DFT results

The (0 1 1) surface plane of LiAgInF5 (lithium silver indium fluoride) (C2/c) was studied in r2SCAN+rVV10 (remark: a learned potential puts a cut that couldn't be used 0.12 J/m² lower), where its semilocal electron affinity equals 4.58 eV and its semilocal ionisation energy equals 7.04 eV.
The (0 1 0) surface plane of Cd3O2S (Cc) was studied in r2SCAN+rVV10, where its semilocal electron affinity equals 5.86 eV and its semilocal ionisation energy equals 6.24 eV.
The (1 0 2) surface plane of Ga4GeSb2Te (I-42m) was studied in r2SCAN+rVV10, where its semilocal electron affinity equals 4.17 eV and its semilocal ionisation energy equals 4.72 eV.
Within DFT-r2SCAN, the (1 1 0) surface plane of LiCuO (lithium copper oxide) (I4/mmm) is found to have a semilocal electron affinity of 2.14 eV and a semilocal ionisation energy of 3.74 eV.
Within r2SCAN+U+rVV10, the (1 0 0) surface plane of NaGdTiO4 (sodium gadolinium titanium oxide) (Pbcm) (remark: the crystal distorts in a learned potential) is found to have a semilocal electron affinity of 1.85 eV and a semilocal ionisation energy of 5.11 eV.
Within r2SCAN+rVV10, the (010) surface of Li2ZnGeO4 (Pc) is found to have a semilocal electron affinity of 3.01 eV and a semilocal ionisation energy of 6.79 eV.
The (1 0 0) surface plane of Hg3BeTe4 (mercury beryllium telluride) (P-43m) was studied in r2SCAN+rVV10 (remark: about 0.3 eV more on a face of like energy), where its semilocal electron affinity equals 4.45 eV and its semilocal ionisation energy equals 4.95 eV.
The (1 1 0) surface plane of TaNbO2N2 (C2/m) was studied in DFT-r2SCAN, where its semilocal electron affinity equals 4.63 eV and its semilocal ionisation energy equals 6.96 eV.
Within DFT-r2SCAN, the (10-14) surface plane of geikielite (magnesium titanate) (R-3) (remark: about 1.5 eV less on a face of like energy) is found to have a semilocal electron affinity of 3.61 eV and a semilocal ionisation energy of 7.66 eV.
The (1 0 0) surface plane of Al2Si2O7 (P21/c) was studied in r2SCAN+rVV10, where its semilocal electron affinity equals 3.15 eV and its semilocal ionisation energy equals 9.10 eV.
Within DFT-r2SCAN, the (01-15) surface plane of Sr3Nb2O8 (strontium niobium oxide) (R-3m) (remark: a learned potential puts a cut that couldn't be used 0.07 J/m² lower; the crystal distorts in a learned potential) is found to have a semilocal electron affinity of 1.71 eV and a semilocal ionisation energy of 6.67 eV.
Within r2SCAN+rVV10, the (10-11) surface plane of icosahedral boron arsenide (B6As) (remark: about 0.5 eV less on a face of like energy) is found to have a semilocal electron affinity of 3.93 eV and a semilocal ionisation energy of 6.79 eV.
The (0001) surface plane of NaHg2O2I (P6222) was studied in r2SCAN+rVV10, where its semilocal electron affinity equals 3.62 eV and its semilocal ionisation energy equals 5.46 eV.
The (01-12) surface plane of CaHf(BO3)2 (R-3) was studied in r2SCAN+rVV10, where its semilocal electron affinity equals 2.14 eV and its semilocal ionisation energy equals 7.86 eV.
The (01-12) surface plane of quartz-type gallium phosphate was studied in r2SCAN+rVV10, where its semilocal electron affinity equals 3.10 eV and its semilocal ionisation energy equals 8.46 eV.
Within DFT-r2SCAN, the (0 0 1) surface plane of MgInBr3 (magnesium indium bromide) (Pnma) is found to have a semilocal electron affinity of 3.57 eV and a semilocal ionisation energy of 5.85 eV.